With r²SCAN, we obtain for BaGeF (space group R-3m) a plasma energy of 0.52 eV, a v$_F$,rms of 2.82 ×10⁵ m/s, a resistivity–mean free path product (ρλ) of 683 ×10⁻¹⁶ Ω m², an ω$_p$,min of 0.20 eV, a maximum plasma energy ħω_p of 0.62 eV and a resistivity–mean free path product along the best axis of 530 ×10⁻¹⁶ Ω m².

Calculations on MnLi$_3$Sb$_4$O$_{12}$ (space group P1) with r2SCAN+U yield a plasma energy of 2.25 eV, a v$_F$,rms of 5.58 ×10⁵ m/s, a resistivity–mean free path product (ρλ) of 55.5 ×10⁻¹⁶ Ω m², an ω$_p$,min of 1.88 eV, a maximum plasma energy ħω_p of 2.60 eV and a resistivity–mean free path product along the best axis of 44.2 ×10⁻¹⁶ Ω m².

Calculations on TaPd6In (space group P4/mmm) with r²SCAN yield a plasma energy of 2.46 eV, a v$_F$,rms of 5.62 ×10⁵ m/s, a resistivity–mean free path product (ρλ) of 49.2 ×10⁻¹⁶ Ω m², an ω$_p$,min of 2.44 eV, a maximum plasma energy ħω_p of 2.48 eV and a resistivity–mean free path product along the best axis of 49.0 ×10⁻¹⁶ Ω m².

Calculations on MnCuK$_2$Se$_4$ (space group Fddd) with r2SCAN+rVV10 yield a plasma energy of 0.24 eV, a v$_F$,rms of 1.29 ×10⁵ m/s, an ω$_p$,min of 0.22 eV, a maximum plasma energy ħω_p of 0.28 eV, a resistivity–mean free path product along the best axis of 925 ×10⁻¹⁶ Ω m² and a degree of spin polarization of the current of 100 %.

Calculations on GaZn$_3$Au$_2$ (space group Pmc2$_1$) with r²SCAN yield a plasma energy of 5.84 eV, a v$_F$,rms of 8.96 ×10⁵ m/s, a resistivity–mean free path product (ρλ) of 13.8 ×10⁻¹⁶ Ω m², an ω$_p$,min of 5.18 eV, a maximum plasma energy ħω_p of 6.43 eV and a resistivity–mean free path product along the best axis of 11.6 ×10⁻¹⁶ Ω m².

With r²SCAN, we obtain for Li3TbBi2 (space group P-3m1) a plasma energy of 0.43 eV, a v$_F$,rms of 2.85 ×10⁵ m/s, a resistivity–mean free path product (ρλ) of 830 ×10⁻¹⁶ Ω m², an ω$_p$,min of 0.34 eV, a maximum plasma energy ħω_p of 0.58 eV and a resistivity–mean free path product along the best axis of 556 ×10⁻¹⁶ Ω m².

Calculations on ScHf2Ni9 (space group R-3m) with r²SCAN yield a plasma energy of 2.69 eV, a v$_F$,rms of 2.02 ×10⁵ m/s, a resistivity–mean free path product (ρλ) of 16.2 ×10⁻¹⁶ Ω m², an ω$_p$,min of 2.45 eV, a maximum plasma energy ħω_p of 2.80 eV and a resistivity–mean free path product along the best axis of 15.1 ×10⁻¹⁶ Ω m².

With r²SCAN, we obtain for Mo6AlGe (space group Pm-3) a plasma energy of 5.08 eV, a v$_F$,rms of 5.42 ×10⁵ m/s and a resistivity–mean free path product (ρλ) of 10.7 ×10⁻¹⁶ Ω m².

Calculations on IrCoMg$_2$As$_2$ (space group Ibam) with r²SCAN yield a plasma energy of 2.06 eV, a v$_F$,rms of 2.89 ×10⁵ m/s, a resistivity–mean free path product (ρλ) of 36.3 ×10⁻¹⁶ Ω m², an ω$_p$,min of 1.57 eV, a maximum plasma energy ħω_p of 2.27 eV and a resistivity–mean free path product along the best axis of 29.3 ×10⁻¹⁶ Ω m².

With r2SCAN+rVV10, we obtain for BaNiAs (space group Pnma) a plasma energy of 2.03 eV, a v$_F$,rms of 2.17 ×10⁵ m/s, a resistivity–mean free path product (ρλ) of 27.6 ×10⁻¹⁶ Ω m², an ω$_p$,min of 0.99 eV, a maximum plasma energy ħω_p of 3.20 eV and a resistivity–mean free path product along the best axis of 11.8 ×10⁻¹⁶ Ω m².

Calculations on Al$_4$La$_3$Ge$_6$ (space group P$\bar{3}$m1) with r²SCAN yield a plasma energy of 3.60 eV, a v$_F$,rms of 5.74 ×10⁵ m/s, a resistivity–mean free path product (ρλ) of 24.0 ×10⁻¹⁶ Ω m², an ω$_p$,min of 0.91 eV, a maximum plasma energy ħω_p of 4.36 eV and a resistivity–mean free path product along the best axis of 16.5 ×10⁻¹⁶ Ω m².

Calculations on CaPdAu2Ga4 (space group R-3m) with r²SCAN yield a plasma energy of 6.42 eV, a v$_F$,rms of 9.06 ×10⁵ m/s, a resistivity–mean free path product (ρλ) of 11.4 ×10⁻¹⁶ Ω m², an ω$_p$,min of 2.63 eV, a maximum plasma energy ħω_p of 7.64 eV and a resistivity–mean free path product along the best axis of 8.29 ×10⁻¹⁶ Ω m².